Simulation summary

D019 Ni$_3$In, copper dopant on a nickel site, 1-in-18 replacement
functional: GGA-PBEsol
remark: doubtful
net spin moment of the cell: 1.645 μB